Relaxed structures from a DFT study of interstitial Pt in GaAl7N8 (Cm)

They can include metastable forms and reference structures, such as a clean host or a free molecule. Learned potentials proposed many of the starting structures, and made any amorphous part.

A periodic cell (Al56Ga8N64Pt, charge +1, atomic moments summing to 0.8 μB), relaxed in r2SCAN with forces of up to 0.11 eV/Å left:
129
Lattice="-10.0192 -6.2314 0.0014 10.0192 -6.2314 -0.0014 -0.0004 -6.2314 10.7936" pbc="T T T"
Al -4.979 -6.17 0.006
N 8.025 -6.218 0
Ga -4.997 -3.138 0.006
Al 3.64 -4.464 0.797
Al -2.506 -10.89 0.895
N 0.603 -10.899 0.921
Al 2.506 -10.903 0.905
N 0.571 -7.906 0.917
Al -7.487 -7.759 0.884
Al -2.482 -7.78 0.935
Al 2.5 -7.806 0.922
Al 7.509 -7.79 0.922
N -4.336 -4.685 0.929
Al -2.367 -4.651 0.922
N 5.529 -4.663 0.894
N 0.631 -1.601 0.906
N 5.636 -7.781 0.956
N -4.349 -7.678 0.965
N -0.168 -4.579 0.951
Pt 1.623 -5.281 1.143
N -1.933 -10.904 2.689
Al -0.006 -10.916 2.696
N 3.118 -10.916 2.692
N -6.915 -7.8 2.686
Al -5.02 -7.787 2.715
N -1.898 -7.787 2.718
Al -0.006 -7.809 2.718
N 3.104 -7.804 2.709
Al 4.997 -7.801 2.715
N 8.137 -7.815 2.701
Al -4.984 -4.678 2.695
N 3.247 -4.679 2.702
Al 0.016 -1.585 2.695
Al -4.861 -10.923 2.821
N -2.032 -4.675 2.816
Al -0.167 -4.682 2.85
Al -2.447 -12.491 3.607
N 0.587 -12.474 3.587
Al 2.498 -12.465 3.584
Al -7.505 -9.355 3.577
N 0.617 -9.369 3.564
Al 2.52 -9.37 3.601
N -4.387 -9.329 3.617
Al -2.486 -9.335 3.612
N 5.566 -9.342 3.611
Al 7.452 -9.331 3.628
Al -2.544 -6.254 3.641
N 0.554 -6.256 3.65
N 5.683 -6.271 3.574
N -4.424 -6.249 3.577
Al 2.475 -6.246 3.573
N 0.62 -3.141 3.571
N -1.886 -12.461 5.4
Al 0.018 -12.468 5.396
N 3.038 -12.465 5.393
Ga 4.987 -12.465 5.403
N -6.912 -9.354 5.379
N -1.952 -9.352 5.403
Ga 0.001 -9.36 5.405
N 3.097 -9.352 5.403
Ga 10.009 -9.351 5.406
Al -5.009 -9.345 5.409
Al 4.998 -9.348 5.4
N 8.058 -9.342 5.409
Al -0.018 -6.253 5.437
N -1.919 -6.245 5.422
N 3.049 -6.229 5.368
Ga 4.999 -6.235 5.394
Al -2.498 -14.011 6.297
N 0.625 -13.999 6.303
Al 2.509 -14.031 6.292
Al -7.519 -10.906 6.288
N -4.395 -10.877 6.311
Al -2.498 -10.912 6.302
N 0.617 -10.946 6.329
Al 2.506 -10.904 6.307
N 5.62 -10.875 6.309
Al 7.513 -10.911 6.297
N -4.403 -7.825 6.319
Al -2.509 -7.795 6.309
N 0.613 -7.773 6.329
Al 2.499 -7.789 6.284
N 5.628 -7.814 6.294
N 0.612 -4.715 6.317
Al 5.001 -7.767 8.044
N -1.876 -14.002 8.078
Al 0.017 -14.032 8.063
N 3.103 -14.016 8.095
N -6.925 -10.896 8.083
Al -5.03 -10.9 8.082
N -1.906 -10.905 8.099
Al -0.004 -10.908 8.101
N 3.128 -10.895 8.106
Al 5.027 -10.906 8.077
N 8.144 -10.918 8.083
Al -5.023 -7.8 8.081
N -1.89 -7.794 8.088
Al 0.008 -7.8 8.097
N 3.11 -7.779 8.066
Al 0.019 -4.689 8.09
Al -2.429 -15.575 8.941
N 0.636 -12.482 8.925
N -4.42 -9.348 8.943
N 5.708 -9.327 8.851
N 0.582 -15.587 8.989
Al 2.495 -15.577 8.988
Al -7.491 -12.457 8.989
N -4.444 -12.462 8.976
Al -2.551 -12.465 8.952
N 5.634 -12.471 8.957
Al 7.539 -12.47 8.963
Al 2.532 -12.45 8.991
N 0.61 -9.354 9.007
Al -2.533 -9.338 8.968
Al 2.516 -9.328 8.974
N 0.624 -6.244 8.962
Ga -4.796 -15.323 10.635
Ga -0.14 -12.625 10.673
Al 5.156 -12.573 10.739
N -2.038 -12.508 10.742
N -1.994 -9.267 10.739
Al -0.102 -9.269 10.745
N 3.275 -9.174 10.685
N -1.94 -15.58 10.784
Al -0.015 -15.635 10.781
N 3.054 -15.575 10.79
N 3.25 -12.484 10.787
N -6.895 -12.431 10.789
Ga -0.01 -6.241 10.791

A periodic cell (Al28Ga4N32Pt, charge +3, atomic moments summing to 0.8 μB), relaxed in r2SCAN with forces of up to 0.19 eV/Å left:
65
Lattice="-5.0094 -6.2314 -5.3961 5.0094 -6.2314 5.3961 -5.0098 -6.2314 5.3975" pbc="T T T"
Al -5.05 -7.816 -2.687
N -4.306 -6.257 -1.892
Al -2.371 -6.213 -1.898
Al -2.527 -9.352 -1.767
N -4.415 -9.339 -1.807
N -6.922 -12.452 0.02
Al -5.025 -12.398 0.026
N -1.959 -12.446 0.012
N -1.881 -9.387 0.027
N -6.977 -9.3 0.003
Ga -5.035 -9.334 0.016
Al -4.111 -6.37 0.028
N -2.146 -6.245 0.026
Ga -0.049 -6.217 0.044
N -1.958 -3.069 0.01
Al -0.059 -3.075 0.014
N 0.646 -10.864 0.805
Al -7.493 -10.874 0.863
Al -2.519 -10.92 0.9
N 0.547 -7.816 0.941
N 0.566 -1.569 0.93
N -4.395 -10.905 0.956
N -4.316 -7.852 0.994
Al -2.411 -7.923 1.01
Al -2.433 -4.581 0.957
N 0.431 -4.607 0.97
Al 0.137 -10.909 2.511
N -6.94 -14.046 2.701
Al -5.072 -14.027 2.722
N -1.936 -14.009 2.728
N -6.939 -10.854 2.674
Al -5.053 -10.856 2.7
Al -5.051 -7.779 2.71
Al -0.022 -7.77 2.737
N -1.956 -4.659 2.742
N -1.906 -10.935 2.806
N -1.895 -7.796 2.773
Al -0.065 -4.661 2.772
N -4.415 -6.233 3.537
N -4.448 -15.57 3.564
Al -2.551 -15.564 3.611
Al -2.714 -12.545 3.573
N -4.576 -12.448 3.576
N 0.583 -9.388 3.595
N -4.472 -9.332 3.628
Al -2.608 -9.285 3.631
Al 2.519 -9.327 3.606
Al -2.529 -6.222 3.622
N 0.562 -6.226 3.629
Al 2.462 -6.222 3.615
Pt -0.782 -11.15 4.66
Al -5.005 -15.569 5.355
N -2.285 -12.389 5.405
N -2.021 -9.314 5.449
Ga 0.035 -9.089 5.494
Al -2.539 -14.009 6.328
N 0.576 -10.915 6.319
Al -2.569 -7.729 6.337
Al 2.524 -7.742 6.327
Al -2.716 -10.85 6.421
N 0.637 -7.634 6.391
N -1.945 -14.001 8.108
N -1.959 -10.902 8.12
Al -0.073 -10.917 8.124
Ga -0.025 -12.469 10.75

A periodic cell (Al28Ga4N32Pt, charge +4), relaxed in HSE06 with forces of up to 0.28 eV/Å left:
65
Lattice="-5.0094 -6.2314 -5.3961 5.0094 -6.2314 5.3961 -5.0098 -6.2314 5.3975" pbc="T T T"
Al -4.864 -7.578 -2.56
N -4.466 -9.36 -1.946
Al -2.492 -9.36 -1.801
Al -2.482 -6.18 -1.776
Al -2.466 -3.128 -1.798
N -4.378 -6.113 -1.716
Al -5.064 -12.472 0.03
N -6.996 -9.36 -0.001
Ga -5.077 -9.359 0.015
N -1.947 -9.36 -0.012
Al -0.035 -9.36 0.022
Ga -0.054 -6.265 -0.021
N -1.976 -6.227 0.009
N -2.151 -3.128 0.107
Al -7.545 -10.902 0.917
N -4.419 -10.944 0.868
Al -2.527 -10.919 0.867
N 0.591 -10.903 0.915
N -4.419 -7.774 0.869
Al -2.526 -7.801 0.867
N 0.591 -7.817 0.915
Al -2.706 -4.765 0.87
N 0.591 -4.649 0.947
N 0.589 -1.607 0.947
Pt -0.743 -3.13 1.621
N -1.87 -14.1 2.638
N -1.87 -4.62 2.639
N -6.968 -14.008 2.744
N -1.873 -10.954 2.65
N -6.897 -10.903 2.699
Al -5.009 -10.924 2.656
Al 0.015 -10.883 2.687
Al -5.008 -7.796 2.656
N -1.872 -7.765 2.651
Al 0.015 -7.838 2.687
Al -5.066 -14.029 2.751
Al 0.147 -4.91 2.836
N -4.326 -9.36 3.446
Al -2.414 -9.36 3.399
N -4.476 -15.591 3.612
N -4.389 -12.472 3.556
Al -2.512 -12.438 3.592
N 0.607 -9.36 3.59
Al -2.513 -6.282 3.593
Al 2.526 -6.308 3.62
N -4.39 -6.247 3.555
Al -2.619 -15.591 3.669
N 0.63 -6.375 3.681
Al -4.125 -9.359 5.214
N -1.949 -12.502 5.38
Al -0.054 -12.479 5.425
N -2.159 -9.36 5.357
Ga -0.045 -9.36 5.385
N 3.033 -6.262 5.405
N -1.949 -6.218 5.38
Ga 4.955 -6.223 5.375
Al -2.535 -14.05 6.313
N 0.445 -10.946 6.35
Al 2.302 -7.724 6.266
Al -2.403 -10.988 6.352
N 0.444 -7.774 6.35
Al -2.405 -7.733 6.352
N -1.888 -14.048 8.095
N -1.958 -10.944 8.141
Al -0.056 -10.922 8.147

A periodic cell (Al28Ga4N32Pt, charge +3, net moment 1 μB), relaxed in HSE06 with forces of up to 0.14 eV/Å left:
65
Lattice="-5.0094 -6.2314 -5.3961 5.0094 -6.2314 5.3961 -5.0098 -6.2314 5.3975" pbc="T T T"
Al -4.842 -7.708 -2.552
Al -2.525 -3.147 -1.865
N -4.353 -9.378 -1.79
Al -2.457 -9.379 -1.77
N -4.381 -6.177 -1.751
Al -2.482 -6.207 -1.799
N -6.972 -9.378 -0.022
Ga -5.033 -9.378 0.037
N -1.896 -9.378 0.011
Al -0.001 -9.379 0.014
Ga -0.032 -6.266 -0.025
N -1.964 -6.241 -0.013
N -2.357 -3.147 -0.018
Al -2.714 -4.773 0.832
N -4.4 -10.978 0.887
Al -7.526 -10.924 0.888
Al -2.51 -10.943 0.858
N 0.613 -10.928 0.894
N -4.4 -7.779 0.887
Al -2.51 -7.814 0.858
N 0.612 -7.83 0.894
N 0.627 -4.668 0.934
N 0.628 -1.626 0.934
Pt -0.764 -3.145 1.474
N -1.867 -14.121 2.608
N -1.868 -10.987 2.634
N -1.868 -7.77 2.634
N -1.865 -4.636 2.608
N -6.944 -14.032 2.736
Al -5.051 -14.046 2.739
N -6.896 -10.925 2.671
Al -5 -10.942 2.66
Al 0.011 -10.938 2.656
Al -5 -7.814 2.66
Al 0.011 -7.819 2.656
Al 0.168 -4.818 2.846
N -4.299 -9.378 3.438
Al -2.375 -9.379 3.38
N -4.381 -12.492 3.547
N 0.551 -9.378 3.515
N -4.38 -6.265 3.547
N -4.449 -15.61 3.597
Al -2.579 -15.61 3.631
Al -2.498 -12.482 3.557
Al -2.496 -6.274 3.557
N 0.629 -6.349 3.645
Al 2.528 -6.318 3.596
Al -4.073 -9.379 5.204
N -2.125 -9.378 5.335
N -1.935 -12.524 5.351
Al -0.046 -12.513 5.399
Ga 0.017 -9.378 5.353
N 3.045 -6.284 5.383
Ga 4.978 -6.259 5.37
N -1.935 -6.233 5.352
Al -0.046 -6.244 5.399
Al 2.295 -7.751 6.229
Al -2.517 -14.064 6.284
Al -2.375 -11.006 6.336
N 0.432 -10.982 6.333
Al -2.374 -7.751 6.336
N 0.432 -7.775 6.333
N -1.886 -14.063 8.067
N -1.934 -10.956 8.131
Al -0.041 -10.943 8.136

A periodic cell (Al28Ga4N32Pt, charge +2), relaxed in HSE06 with forces of up to 0.23 eV/Å left:
65
Lattice="-5.0094 -6.2314 -5.3961 5.0094 -6.2314 5.3961 -5.0098 -6.2314 5.3975" pbc="T T T"
Al -5.053 -7.765 -2.732
N -4.446 -9.348 -1.895
Al -2.518 -9.306 -1.858
Al -2.556 -6.229 -1.85
N -4.487 -6.188 -1.85
Al -2.508 -3.155 -1.752
Ga -5.235 -9.514 -0.144
Ga -0.033 -12.451 -0.006
N -6.943 -12.425 0.019
Al -5.042 -12.44 0.022
N -1.97 -12.404 0.023
N -7.148 -9.367 -0.047
N -1.845 -9.245 -0.026
N -1.936 -6.311 -0.004
N -1.925 -3.134 0.027
Al -0.03 -3.081 -0.001
Pt -3.396 -7.809 0.321
Al -7.575 -10.922 0.925
N -4.433 -10.89 0.897
N 0.569 -10.867 0.906
Al -2.533 -10.839 0.9
N -5.186 -7.716 0.923
Al -2.552 -4.69 0.906
N 0.56 -4.61 0.908
N 0.581 -1.564 0.902
N 0.52 -7.794 0.96
Al -1.342 -7.761 1.149
Al -5.057 -14.002 2.642
N -6.947 -13.992 2.664
N -1.933 -13.999 2.677
N -6.931 -10.899 2.701
Al -5.041 -10.851 2.67
Al -0.048 -10.859 2.666
N -1.941 -10.834 2.674
N -1.941 -4.681 2.681
Al -0.051 -4.675 2.667
Al -5.162 -7.762 2.804
N -1.666 -7.766 2.91
Al 0.272 -7.768 2.944
N -4.442 -15.561 3.505
Al -2.561 -15.563 3.505
N -4.423 -12.438 3.463
Al -2.54 -12.42 3.499
N -4.41 -6.23 3.546
N 0.643 -9.414 3.619
N -4.449 -9.304 3.586
Al -2.521 -9.299 3.603
Al -2.494 -6.225 3.613
Al 2.481 -6.142 3.64
N 0.614 -6.121 3.655
Al -4.826 -15.612 5.3
Ga -4.806 -12.376 5.291
N -2.105 -12.362 5.334
Al -0.226 -12.29 5.27
N -1.993 -9.319 5.406
Ga -0.051 -9.329 5.415
Al -2.337 -13.976 6.309
N 0.562 -10.946 6.284
Al -2.566 -10.832 6.315
Al -2.541 -7.755 6.277
Al 2.483 -7.771 6.277
N 0.592 -7.741 6.282
N -1.918 -10.874 8.088
Al -0.025 -10.915 8.063
N -2.074 -13.993 8.195

A periodic cell (Al28Ga4N32Pt, charge +1, net moment 1 μB), relaxed in HSE06 with forces of up to 0.19 eV/Å left:
65
Lattice="-5.0094 -6.2314 -5.3961 5.0094 -6.2314 5.3961 -5.0098 -6.2314 5.3975" pbc="T T T"
Al -5.048 -7.766 -2.721
N -4.454 -9.355 -1.899
Al -2.516 -9.306 -1.831
N -4.489 -6.185 -1.842
Al -2.55 -6.231 -1.814
Al -2.51 -3.152 -1.751
Ga -5.233 -9.496 -0.116
N -7.161 -9.383 -0.055
N -6.943 -12.432 0.015
Al -5.044 -12.445 0.017
N -1.974 -12.409 0.025
Ga -0.036 -12.449 -0.003
N -1.794 -9.302 -0.033
N -1.865 -6.237 -0.014
N -1.924 -3.12 0.029
Al -0.029 -3.078 0.002
Pt -3.436 -7.85 0.295
Al -7.571 -10.927 0.926
N -4.436 -10.907 0.898
N 0.58 -10.877 0.915
Al -2.528 -10.828 0.891
N -5.259 -7.711 0.946
Al -2.537 -4.693 0.896
N 0.576 -4.595 0.912
N 0.583 -1.561 0.907
N 0.507 -7.79 0.95
Al -1.384 -7.749 1.107
Al -5.053 -14.001 2.649
N -6.944 -13.991 2.671
N -1.931 -13.998 2.679
N -6.931 -10.898 2.702
Al -5.04 -10.855 2.669
Al -0.047 -10.865 2.671
N -1.94 -10.832 2.67
N -1.94 -4.682 2.678
Al -0.05 -4.673 2.665
Al -5.167 -7.761 2.79
N -1.671 -7.763 2.891
Al 0.263 -7.768 2.909
N -4.436 -15.562 3.505
Al -2.559 -15.568 3.507
N -4.411 -12.436 3.461
Al -2.534 -12.414 3.505
N 0.638 -9.409 3.614
N -4.45 -9.303 3.588
Al -2.521 -9.292 3.592
N -4.411 -6.23 3.552
Al -2.495 -6.228 3.605
N 0.608 -6.127 3.649
Al 2.476 -6.143 3.64
Al -4.838 -15.622 5.307
Ga -4.838 -12.355 5.289
N -2.103 -12.347 5.325
Al -0.208 -12.323 5.308
N -1.991 -9.312 5.4
Ga -0.049 -9.332 5.411
Al -2.307 -13.975 6.302
N 0.571 -10.938 6.287
Al -2.559 -10.831 6.31
Al -2.538 -7.755 6.285
Al 2.483 -7.769 6.28
N 0.591 -7.743 6.284
N -1.918 -10.875 8.087
Al -0.023 -10.913 8.063
N -2.09 -13.992 8.206

A periodic cell (Al28Ga4N32Pt), relaxed in HSE06 with forces of up to 0.13 eV/Å left:
65
Lattice="-5.0094 -6.2314 -5.3961 5.0094 -6.2314 5.3961 -5.0098 -6.2314 5.3975" pbc="T T T"
Al -5.029 -7.722 -2.773
Al -2.75 -9.376 -2.009
N -4.611 -9.343 -1.954
Al -7.334 -9.322 -1.904
N -4.422 -6.226 -1.799
Al -2.53 -6.246 -1.805
Pt -0.875 -9.076 -0.708
N -1.967 -12.41 -0.008
N -7.032 -9.347 0.031
Ga -4.851 -9.326 -0.009
N -2.691 -9.33 0.016
N -1.986 -6.231 0
N -1.917 -3.098 0
Al -2.632 -10.922 0.915
Al -2.648 -7.73 0.924
Al -2.522 -4.653 0.877
N 0.577 -4.661 0.852
N 0.578 -1.568 0.852
Al -7.253 -11.055 0.992
N -4.566 -10.99 0.952
N 0.87 -11.005 1.035
N -4.577 -7.665 0.964
N 0.86 -7.719 1.028
N -7.001 -13.989 2.591
N -1.884 -13.957 2.642
N -1.891 -10.885 2.646
N -1.904 -4.697 2.648
Al -0.04 -4.724 2.616
Al -5.013 -13.998 2.673
Al 0.026 -10.899 2.688
N -1.901 -7.773 2.654
Al 0.021 -7.781 2.683
N -6.864 -10.908 2.797
Al -5 -10.899 2.763
Al -5.01 -7.751 2.77
N -4.205 -15.549 3.495
Al -2.495 -9.332 3.542
N -4.375 -12.463 3.553
Al -2.488 -12.441 3.556
N -4.391 -9.326 3.585
N 0.615 -9.338 3.551
Al 2.512 -9.337 3.609
N -4.392 -6.175 3.566
Al -2.5 -6.216 3.561
N 0.589 -6.215 3.583
Al 2.483 -6.201 3.586
N -1.878 -12.4 5.324
N -1.97 -9.341 5.343
N -1.87 -6.283 5.322
Ga -5.011 -18.607 5.394
Ga -5.017 -12.558 5.38
Al -0.009 -12.388 5.372
Al -5.027 -9.344 5.374
Ga -0.022 -9.332 5.383
Al 0 -6.27 5.356
Al -3.925 -15.62 5.604
Al -2.548 -10.901 6.214
Al -2.549 -7.783 6.21
N 0.6 -10.897 6.311
N 0.613 -7.756 6.291
Al 2.503 -7.766 6.267
Al -2.263 -13.874 6.378
N -1.973 -10.926 7.995
Al -0.019 -10.859 8.099
N -1.862 -13.999 8.189

A periodic cell (Al28Ga4N32Pt, charge -1, net moment 1 μB), relaxed in HSE06 with forces of up to 0.30 eV/Å left:
65
Lattice="-5.0094 -6.2314 -5.3961 5.0094 -6.2314 5.3961 -5.0098 -6.2314 5.3975" pbc="T T T"
Al -4.966 -7.773 -2.688
Al -2.382 -3.127 -1.888
Al -2.467 -9.351 -1.811
N -4.36 -9.322 -1.85
N -4.407 -6.208 -1.805
Al -2.507 -6.206 -1.81
N -6.903 -12.455 0
Al -5.005 -12.339 -0.003
N -6.956 -9.347 0.002
Ga -5.013 -9.312 -0.029
N -1.873 -9.338 -0.011
Al -5.006 -6.261 -0.01
N -1.968 -6.221 -0.017
N -1.813 -3.132 -0.003
N 0.62 -7.754 0.819
Al -7.51 -10.904 0.905
Al -2.483 -10.897 0.877
N 0.631 -10.912 0.862
N -4.367 -10.836 0.884
N -4.38 -7.77 0.882
Al -2.505 -7.787 0.867
Al -2.49 -4.654 0.894
N 0.548 -4.653 0.917
N 0.618 -1.577 0.929
N -4.203 -13.578 1.151
Al 0.007 -10.925 2.635
Al -0.015 -7.735 2.558
N -6.931 -13.997 2.719
Al -5.011 -14.028 2.724
N -1.832 -14.027 2.739
N -6.835 -10.943 2.669
Al -4.953 -10.918 2.665
N -1.892 -10.912 2.679
Al -4.958 -7.784 2.664
N -1.904 -7.787 2.659
N -1.902 -4.652 2.707
Al -0.019 -4.609 2.678
N 0.784 -9.362 3.059
N 0.616 -6.12 3.511
N -4.381 -15.591 3.64
Al -2.499 -15.568 3.601
Al -2.49 -12.469 3.584
N -4.373 -12.442 3.579
Al -2.488 -9.355 3.568
N -4.397 -9.344 3.555
N -4.332 -6.281 3.584
Al -2.453 -6.233 3.587
Al 2.51 -6.245 3.587
Pt 0.744 -8.324 4.765
Ga -5.049 -12.431 5.348
Al -4.977 -15.575 5.414
N -1.903 -12.47 5.39
N -2.184 -9.427 5.416
Al -4.934 -9.344 5.374
Ga -4.976 -6.247 5.376
N 3.126 -6.196 5.364
Ga -0.414 -9.609 6.144
Al -2.503 -14.022 6.292
Al -2.624 -11.002 6.327
Al -2.507 -7.777 6.307
Al 2.624 -7.739 6.329
N 0.662 -11.143 6.437
N -1.826 -13.986 8.055
N -1.886 -10.925 8.094
Al 0.038 -10.959 8.196

A periodic cell (Al28Ga4N32Pt, charge -2), relaxed in HSE06:
65
Lattice="-5.0094 -6.2314 -5.3961 5.0094 -6.2314 5.3961 -5.0098 -6.2314 5.3975" pbc="T T T"
Al -5.03 -7.835 -2.738
N -4.492 -6.252 -1.875
Al -2.643 -6.272 -1.916
Al -2.515 -9.37 -1.803
Al -2.495 -3.137 -1.789
N -4.396 -9.282 -1.713
N -2.243 -6.293 -0.098
N -6.93 -12.485 0.027
N -1.967 -12.462 0.026
N -6.939 -9.382 -0.017
N -1.915 -9.363 0.004
Al -0.017 -9.405 0.002
Al -4.917 -6.246 -0.019
Al -0.038 -3.23 -0.038
N -1.985 -3.067 0.027
Ga -0.027 -0.039 -0.005
Al -5.031 -12.471 0.116
Ga -5.015 -9.324 0.061
Al -7.559 -10.915 0.874
N -4.403 -10.903 0.937
Al -2.518 -10.906 0.915
N 0.581 -10.941 0.892
Al -2.5 -7.816 0.91
Al -2.504 -4.674 0.892
N 0.573 -1.592 0.877
N -4.401 -7.759 0.966
N 0.73 -8.215 1.114
Pt 0.745 -6.217 1.202
N 0.876 -4.174 1.276
N -6.963 -10.919 2.647
N -6.942 -14.056 2.672
Al -5.03 -14.062 2.687
N -1.903 -14.047 2.701
N -1.902 -10.898 2.697
Al -0.017 -10.907 2.671
Al -5.005 -10.841 2.702
Al -4.974 -7.758 2.73
N -1.883 -7.797 2.708
N -1.903 -4.668 2.713
Al -0.001 -7.865 2.805
Al 0.001 -4.609 2.849
N -4.34 -12.511 3.327
N -4.411 -15.586 3.612
Al -2.518 -15.573 3.598
Al -2.485 -12.478 3.605
N 0.627 -9.421 3.623
N -4.349 -9.275 3.558
Al -2.493 -9.348 3.593
N -4.344 -6.226 3.585
Al -2.458 -6.243 3.609
Al 2.491 -6.248 3.62
N 0.597 -6.249 3.779
Ga -5.473 -11.855 4.794
N -1.798 -12.479 5.374
Ga 0.03 -9.371 5.421
N -1.888 -9.345 5.367
Al -2.432 -14.076 6.335
Al -2.556 -7.843 6.275
N 0.589 -7.798 6.334
Al 2.472 -7.777 6.324
Al -2.369 -10.869 6.36
N 0.609 -10.944 6.358
Al 0.046 -10.922 8.138
N -1.849 -14.035 8.153
N -1.814 -10.929 8.184

A periodic cell (Al28Ga4N32Pt, charge -4), relaxed in HSE06:
65
Lattice="-5.0094 -6.2314 -5.3961 5.0094 -6.2314 5.3961 -5.0098 -6.2314 5.3975" pbc="T T T"
Al -4.967 -7.832 -2.769
N -4.474 -6.234 -1.956
Al -2.561 -6.235 -1.859
Al -2.513 -9.339 -1.793
Al -2.512 -3.129 -1.793
N -4.386 -9.292 -1.729
N -6.95 -12.465 0.016
N -1.988 -12.464 0.044
N -6.935 -9.36 -0.043
N -1.971 -9.365 0.024
Al -0.056 -9.197 -0.042
Al -4.716 -6.232 -0.001
N -2.718 -6.232 0.012
Al -0.057 -3.278 -0.045
N -1.972 -3.1 0.024
Al -5.043 -12.465 0.144
Ga -5.024 -9.351 0.052
Al -7.595 -10.869 0.847
N 0.553 -10.87 0.822
N 0.552 -1.6 0.821
Al -2.561 -7.807 0.912
Al -2.561 -4.658 0.912
N -4.441 -10.9 0.951
Al -2.552 -10.914 0.953
N -4.474 -7.839 1.025
N 0.844 -8.252 1.224
Pt 0.776 -6.234 1.204
N 0.846 -4.217 1.225
N -7.001 -14.065 2.605
N -7 -10.866 2.606
Al 0.043 -10.867 2.628
N -1.82 -14.088 2.68
N -1.818 -10.84 2.679
N -1.894 -7.793 2.712
N -1.895 -4.672 2.712
Al -5.031 -14.005 2.79
Al -5.028 -10.919 2.786
Al 0 -7.862 2.83
Al -4.989 -7.794 2.774
Al 0 -4.606 2.83
N -4.04 -12.462 3.093
N -4.371 -15.595 3.597
Al -2.502 -15.564 3.585
Al -2.305 -12.464 3.57
Al -2.501 -9.364 3.585
N -4.369 -9.33 3.594
N -4.357 -6.232 3.579
Al -2.47 -6.233 3.602
Al 2.473 -6.233 3.638
N 0.623 -9.406 3.668
N 0.576 -6.234 3.789
Ga -5.404 -12.455 4.668
N -1.699 -12.465 5.379
N -1.925 -9.338 5.352
Ga -0.015 -9.345 5.449
Ga 4.965 -6.235 5.395
Al -2.587 -7.831 6.243
Al -2.35 -14.048 6.349
Al -2.349 -10.882 6.349
N 0.567 -7.796 6.349
Al 2.456 -7.783 6.349
N 0.535 -10.857 6.423
N -1.843 -14.014 8.208
N -1.843 -10.915 8.208
Al 0.02 -10.902 8.171

A periodic cell (Al28Ga4N32Pt, charge -3, net moment 1 μB), relaxed in HSE06 with forces of up to 0.22 eV/Å left:
65
Lattice="-5.0094 -6.2314 -5.3961 5.0094 -6.2314 5.3961 -5.0098 -6.2314 5.3975" pbc="T T T"
Al -4.973 -7.817 -2.745
N -4.464 -6.233 -1.933
Al -2.503 -9.335 -1.789
Al -2.549 -6.232 -1.828
Al -2.503 -3.131 -1.789
N -4.378 -9.285 -1.737
N -6.932 -12.465 0.019
N -1.978 -12.465 0.034
N -6.943 -9.36 -0.033
Ga -5.032 -9.343 0.036
N -1.938 -9.343 0.025
Al -0.03 -9.306 -0.006
Al -4.714 -6.233 0.017
N -2.711 -6.234 0.043
Al -0.03 -3.166 -0.008
N -1.939 -3.122 0.025
Al -5.027 -12.465 0.107
Al -7.57 -10.881 0.863
N -4.419 -10.899 0.915
Al -2.532 -10.906 0.936
N 0.574 -10.9 0.851
Al -2.577 -7.809 0.94
Al -2.577 -4.658 0.94
N 0.574 -1.569 0.851
N -4.481 -7.853 1.032
N 0.806 -8.25 1.194
Pt 0.717 -6.235 1.187
N 0.807 -4.218 1.195
N -6.964 -14.058 2.625
N -6.966 -10.869 2.622
N -1.831 -14.084 2.679
Al -5.013 -14.022 2.706
Al -5.014 -10.904 2.704
Al 0.036 -10.881 2.651
N -1.831 -10.845 2.679
N -1.906 -7.804 2.73
N -1.906 -4.662 2.73
Al -0.011 -7.876 2.824
Al -5.004 -7.796 2.775
Al -0.01 -4.591 2.824
N -4.07 -12.464 3.114
N -4.399 -15.574 3.611
Al -2.515 -15.559 3.598
Al -2.312 -12.465 3.573
N -4.398 -9.353 3.609
Al -2.514 -9.37 3.599
N -4.363 -6.233 3.582
Al -2.473 -6.233 3.609
Al 2.471 -6.233 3.627
N 0.631 -9.412 3.66
N 0.576 -6.233 3.753
Ga -5.372 -12.451 4.618
N -1.707 -12.465 5.38
Ga -0.023 -9.354 5.433
N -1.933 -9.338 5.365
Ga 4.971 -6.235 5.391
Al -2.377 -14.039 6.346
Al -2.376 -10.891 6.346
Al -2.56 -7.817 6.26
N 0.59 -7.799 6.312
Al 2.477 -7.791 6.332
N 0.529 -10.844 6.428
N -1.858 -14.017 8.199
N -1.858 -10.912 8.199
Al 0.005 -10.901 8.171

A periodic cell (Al28Ga4N32Pt, charge +4), relaxed in DD-RSH-CAM with forces of up to 0.33 eV/Å left:
65
Lattice="-5.0094 -6.2314 -5.3961 5.0094 -6.2314 5.3961 -5.0098 -6.2314 5.3975" pbc="T T T"
Al -4.866 -7.582 -2.563
N -4.466 -9.36 -1.951
Al -2.489 -9.36 -1.803
Al -2.485 -6.181 -1.776
Al -2.469 -3.128 -1.8
N -4.381 -6.118 -1.72
Al -5.062 -12.472 0.03
N -6.998 -9.36 -0.002
Ga -5.076 -9.359 0.015
N -1.948 -9.36 -0.012
Al -0.034 -9.36 0.022
Ga -0.054 -6.264 -0.021
N -1.979 -6.227 0.008
N -2.155 -3.128 0.112
Al -7.546 -10.901 0.916
N -4.42 -10.945 0.871
Al -2.528 -10.92 0.867
N 0.591 -10.902 0.916
N -4.42 -7.773 0.871
Al -2.528 -7.8 0.867
N 0.591 -7.818 0.916
Al -2.704 -4.765 0.872
N 0.59 -4.644 0.947
N 0.587 -1.612 0.948
Pt -0.744 -3.13 1.62
N -1.869 -14.104 2.636
N -1.869 -4.617 2.637
N -6.965 -14.007 2.744
Al -5.062 -14.027 2.749
N -1.873 -10.952 2.651
N -6.898 -10.903 2.7
Al -5.008 -10.924 2.657
Al 0.014 -10.883 2.686
Al -5.008 -7.796 2.658
N -1.873 -7.768 2.651
Al 0.014 -7.837 2.686
Al 0.145 -4.906 2.833
Al -2.416 -9.36 3.4
N -4.325 -9.36 3.45
N -4.475 -15.591 3.611
N -4.388 -12.472 3.554
Al -2.513 -12.433 3.595
N 0.606 -9.36 3.587
Al -2.514 -6.287 3.595
Al 2.524 -6.307 3.62
N -4.389 -6.247 3.554
Al -2.618 -15.591 3.667
N 0.627 -6.371 3.677
Al -4.12 -9.359 5.217
N -1.948 -12.501 5.382
Al -0.052 -12.479 5.426
N -2.161 -9.36 5.358
Ga -0.039 -9.36 5.387
N 3.029 -6.262 5.404
N -1.948 -6.22 5.382
Ga 4.955 -6.224 5.375
Al -2.536 -14.051 6.313
N 0.449 -10.949 6.349
N 0.448 -7.771 6.349
Al 2.304 -7.724 6.268
Al -2.403 -10.987 6.354
Al -2.405 -7.734 6.354
N -1.888 -14.048 8.096
N -1.955 -10.944 8.141
Al -0.053 -10.923 8.144
